{"formula": "Cs6Fe4O9", "sg": "R-3", "xc": "r²SCAN+rVV10", "magnetic moment per atom [μB/atom]": 0.00}
{"formula": "KCr3S5", "sg": "C2/m", "xc": "r2SCAN", "remark": "the magnetic order is undecided", "magnetic moment per atom [μB/atom]": 0.67}
{"formula": "BaHgCrF4", "sg": "P4/nmm", "xc": "r²SCAN+U", "magnetic moment per atom [μB/atom]": 0.00}
{"formula": "Cs2LiCeI6", "sg": "Fm-3m", "xc": "r²SCAN+U", "remark": "the magnetic order is undecided", "magnetic moment per atom [μB/atom]": 0.10}
{"formula": "Al(OH)2F", "sg": "P-1", "xc": "rev-vdW-DF2", "magnetic moment per atom [μB/atom]": 0.00}
{"formula": "KAuTl2", "sg": "P63/mmc", "xc": "r2SCAN", "magnetic moment per atom [μB/atom]": 0.00}
{"formula": "K4Cr3O6Cl7", "sg": "P-1", "xc": "r2SCAN", "magnetic moment per atom [μB/atom]": 0.15}
{"formula": "ordered K0.5Li0.5PS3", "sg": "P1", "xc": "r²SCAN+rVV10", "magnetic moment per atom [μB/atom]": 0.00}
{"formula": "CsTlMo2F6", "sg": "C2", "xc": "r²SCAN+U", "magnetic moment per atom [μB/atom]": 0.00}
{"formula": "Li2CuSiO4", "sg": "I-42m", "xc": "PBE", "magnetic moment per atom [μB/atom]": 0.00}
{"formula": "K2VO2(AsO4)", "sg": "Pmc21", "xc": "r2SCAN", "magnetic moment per atom [μB/atom]": 0.00}
{"formula": "cubic TiS2", "sg": "Fd-3m", "xc": "HSE06", "magnetic moment per atom [μB/atom]": 0.00}
{"formula": "Sc6Ir2Al", "sg": "Immm", "xc": "r2SCAN", "magnetic moment per atom [μB/atom]": 0.00}
{"formula": "Re2NiIr", "sg": "Cmcm", "xc": "r2SCAN", "magnetic moment per atom [μB/atom]": 0.00}
{"formula": "Bi2MoO6", "sg": "Cmce", "xc": "r2SCAN", "magnetic moment per atom [μB/atom]": 0.00}
{"formula": "type-d potassium copper trifluoride", "xc": "r2SCAN", "magnetic moment per atom [μB/atom]": 0.00}